Within HSE06 on r2SCAN+rVV10 geometries, a free-standing (-111) film of 2 cation layers cut from monoclinic (P21/c) HfO2 (with 4 H2O taken up on each face per 44 Å² cell) (remark: not checked against measurements; some molecules are loosely bound and turn easily; sensitive to the arrangement of H) is found to have an abs. face-to-face vacuum-level offset of 0.00 eV and an ionisation energy change ΔIE from the bare film (bulk band-edge reference, two-face average) of -1.72 eV.
Zn-Zr co-doped wurtzite AlN with 8.33% Zn and 8.33% Zr on the cation sites (cell and ions relaxed to zero stress, single Al40Zn4Zr4N48 SQS cell) was studied in DFT-r2SCAN (remark: not checked against measurements), where its unit-cell parameter a equals 3.169 angstrom and its lattice parameter c equals 5.021 angstrom.
Within HSE06 + a hydrogenic model with r2SCAN's band mass, interstitial aluminum (Al_i) in alpha-gallium sesquioxide (remark: a lower state may be missing; the host's gap may be too narrow; this method missed its lab check) is found to have a transition level ε(3+/2+) measured from the VBM of 4.48 eV, a transition level ε(3+/2+) measured down from the CBM of 0.16 eV, a transition level ε(2+/+) measured from the VBM of 4.57 eV, a transition level ε(2+/+) measured down from the CBM of 0.07 eV, a transition level ε(+/0) measured from the VBM of 4.62 eV and a transition level ε(+/0) measured down from the CBM of 0.02 eV.
Within transition-state theory on CCSD(T)//PBE0-D3(BJ), the gas-phase reaction TiCp(NMe2)3 → TiCpH(NMe2)2 + MeN=CH2 (remark: not checked against measurements) is found to have a log10 of the high-pressure-limit unimolecular rate constant k∞ in s⁻¹ at 200 °C of -11.3, a log10 of the high-pressure-limit unimolecular rate constant k∞ in s⁻¹ at 300 °C of -7.1 and a log10 of the high-pressure-limit unimolecular rate constant k∞ in s⁻¹ at 400 °C of -4.2.
CHNH adsorbate on the silicon-terminated (112) face of tetragonal-phase MoSi2 was studied in rev-vdW-DF2 (remark: this method missed its lab check), where its reaction energy to form it from the gases CH4, NH3 and H2 equals 1.48 eV.
Within HSE06 on r2SCAN geometries, a Ga atom (bonded to 4 O at 1.82 to 1.90 Å) in InGaZnO4 (amorphous, low density, 5.24 g/cm³) (defect-free, melt-quenched sample 1) (remark: such values missed their lab check; a learned potential made the glass; the sign means little, as η is near 1) is found to have a ⁷¹Ga quadrupolar coupling constant C_Q of -11.3 MHz.
Within transition-state theory on HSE06-D3(BJ)//r2SCAN+rVV10, the reaction O-H* + SiH4 → O-SiH3* + H2 on a-SiO2 slab with 4.1 surface OH per nm² (cell footprint 1.45 nm², gas pressure set to 10 Pa) (remark: r2SCAN+rVV10 missed its lab check on sticking probabilities; one patch of a glass that a learned potential made; the slab has a lower form) is found to have an activation energy of the reaction from the adsorbed state, from the local Arrhenius slope at 250 °C of 1.46 eV, a log k (base 10, k in s⁻¹) for the surface reaction from the adsorbed state at 250 °C of -3.4, a log10(k_rev/s⁻¹) at 250 °C of -11.2 and a base-10 logarithm of the reactive sticking coefficient, 250 °C of -14.7.
Within r2SCAN+rVV10, 1H-WS2 monolayer, free-standing, with two side-by-side S vacancies in the upper S plane and one Fe atom (remark: not checked against measurements) is found to have a through-layer migration barrier for an atom landing on the upper face, relative to its landing site of 3.68 eV and an Ea for penetration of the sheet from below, from the landing site of 1.90 eV.
Within HSEsol, a boron–nickel defect pair (B_Si–Ni_i) in diamond cubic elemental silicon (No. 227) (charge-state-specific ground-state geometry) is found to have a defect relaxation volume for q = 0 of -12.7 Å³, a minimum dE_f/dε over defect orientations for biaxial tensile strain in the (001) plane, charge state 0 of 70 meV/%, a maximum dE_f/dε over defect orientations for biaxial tensile strain in the (001) plane, charge state 0 of 113 meV/%, a strain derivative of the defect formation energy for uniaxial stress along [110] (tensile strain positive), charge state 0, minimum over defect orientations of 23 meV/% and a dE_f/dε for uniaxial stress ∥ [110] (ε > 0 in tension, q = 0, max. over orientations) of 59 meV/%.
Within PBEsol on r2SCAN+rVV10 geometries, a freestanding Hf0.5Zr0.5O2 membrane with (011) faces and 8 cation layers, derived from the polar oIII polymorph (Pca2_1) (c as the polar axis, Hf layers alternating with Zr layers, 37 Å² surface cell with 1 H⁺ bound to the negative side and 1 NH2⁻ to the positive side) (remark: not checked against measurements) is found to have a surface energy γ (mean of both faces, relative to the crystal and free NH3 at 0 K) of 1.22 J m⁻², a ΔE vs. bulk m-phase (P21/c) and free NH3 at 0 K of 412.2 meV per cation and a bulk energy of the parent phase with respect to monoclinic P21/c bulk of 55.2 meV per cation.
an isolated neutral Sc–Kr atom pair (lowest state found, referenced to the free atoms) was studied in scalar-relativistic PBE0 (remark: not checked against measurements), where its interatomic potential at 0.25 Å equals 8165.6 eV, its interatomic potential at 0.3 Å equals 5341.3 eV, its interatomic potential at 0.35 Å equals 3708.8 eV, its interatomic potential at 0.4 Å equals 2610.7 eV, its interatomic potential at 0.45 Å equals 1836.0 eV and its interatomic potential at 0.5 Å equals 1331.0 eV.
the protonolysis reaction NbBr5(g) + HCl(g) → NbBr4Cl(g) + HBr(g) was studied in r2SCAN-D4//ωB97X-D3(BJ) (remark: the same calculation in ωB97M-V missed its lab check on transition metals' reaction enthalpies), where its enthalpy of reaction at 298 K equals -1.5 kJ mol⁻¹.